DFT results

Compound; Space group; Method; Remark; Maximum zone-center phonon frequency (no LO-TO splitting) [1/cm]
Ta2ZnSi; Pmmm; PET-OMat-S (machine-learned potential); without LO-TO splitting; 307